DFT results

We ran DFT-r2SCAN on the (110) surface of MgRu2Ga2 [P4/mbm] (ending in half a plane of Mg over Ru) and found that its directionally averaged tensile surface stress is 1.4 N/m.